Simulation summary

At the HSE06 ΔSCF on r2SCAN+rVV10 geometries level, a C atom (in C2H5Cl3Mo; bonded to 2 H, C and Mo) of the adsorbed product of the step O-MoCl4* + BEt3 → O-MoEtCl3* + BEt2Cl (earlier: MoCl5 binds at O-H and loses Cl as HCl) on (101) face of alpha-cristobalite SiO2 carrying 4.9 hydroxyls per square nanometre as single silanols (surface concentration Γ = 0.61 nm⁻²) (remark: its lab check passed, but had no case like this; the product may have lower forms) shows a core-level C 1s binding energy (from the vacuum level of the adsorbate-free surface, calibrated to one measured line) of 290.05 eV.